{"compound": "amorphous InGaZnO4 with a low mass density of 4.75 g cm⁻³", "system": "O atom (of a hydroxyl; neighbours Ga at 1.85 Å (which has 4 O), In at 2.22 Å (5 O); H at 0.983 Å; 0.98 Å from the defect) at interstitial H (charge -1; as a hydroxyl; nearest metals Ga at 2.3 Å, In at 2.6 Å, Zn at 3.0 Å, Ga at 3.1 Å and In at 3.1 Å)", "method": "r2SCAN ΔSCF", "remark": "a learned potential made the glass; metals trap two of the electrons, and in HSE06 such forms are almost never as stable as charge +1; without the cell's charged background, about 0.2 eV higher per unit of positive charge", "core-level O 1s binding-energy shift (relative to its element's mean in the defect-free film) [eV]": 1.02}